r2SCAN on r2SCAN+rVV10 geometries run on O-doped 2H-MoS₂ (P63/mmc) with 2.08% of S sites substituted (7.7×10²⁰ cm⁻³), bulk layered crystal, periodic array of neutral dopants, at the undoped r2SCAN+rVV10 lattice, no spin-orbit coupling (remark: not checked against measurements) finished: separation of the K conduction valley above the conduction band edge in the pristine host = 0.065 eV, change on doping in the energy of the conduction valley at K relative to the band edge = -0.076 eV